Calculated properties

We ran BLYP on the neutral $\mathrm{S_{Pb}}$ defect in B1 PbS (32-atom simulation cell) (remark: doubtful) and found that its net spin magnetic moment per cell is 2 μ_B.

When a neutral Zn vacancy in ZnTe (I-4m2) (under -1% of biaxial strain in the (001) plane, 32-atom cell) is calculated with DFT (LDA), the net spin magnetic moment per cell is 0.000 μ_B and the largest on-site spin moment is 0.000 μ_B.

When the $\mathrm{Zn_{Al}}$ defect (site 2 of 2) in InAl$_{2}$N$_{3}$ (Cmc2$_{1}$) (sublattice concentration 1/8) is calculated with PBE+D3 (remark: doubtful: the moment doesn't fit the electron count, so bands are partly filled on this k-mesh), the net spin magnetic moment per cell is 0.671 μ_B and the largest on-site spin moment is 0.144 μ_B.

When the $\mathrm{Ti_{Sb}}$ defect (5-fold site) in MnSb$_{2}$Se$_{4}$ (C2/m) (25% Ti doping) is calculated with DFT (LDA) (remark: doubtful: the moment doesn't fit the electron count, so bands are partly filled on this k-mesh), the net spin magnetic moment per cell is 8.881 μ_B and the largest on-site spin moment is 4.504 μ_B.

We ran DFT-r2SCAN on the neutral $\mathrm{V_{As}}$ defect in Al$_{4}$P$_{3}$As (P$\bar{4}$m2) (+1.5% biaxial strain in the (001) plane, 32-atom supercell) (remark: doubtful) and found that its net spin magnetic moment per cell is 1 μ_B.

We ran AM05 on the neutral $\mathrm{V_{Cd}}$ defect (next to 1 Se and 3 Te) in Cd$_{2}$SeTe (R3m) (28-atom simulation cell) (remark: doubtful: the moment doesn't fit the electron count, so bands are partly filled on this k-mesh) and found that its net spin magnetic moment per cell is 0.571 μ_B and its largest on-site spin moment is 0.075 μ_B.

When N substituting for O (site 2 of 3) in KLaTi2O6 (P4/mmm) (16.7% N) is calculated with DFT (LDA), the net spin magnetic moment per cell is 1 μ_B.

We ran LAK on a neutral Nb vacancy in TaNbO5 (Pm) (28-atom cell) (remark: doubtful: the moment doesn't fit the electron count, so bands are partly filled on this k-mesh) and found that its net spin magnetic moment per cell is 0.779 μ_B and its largest on-site spin moment is 0.409 μ_B.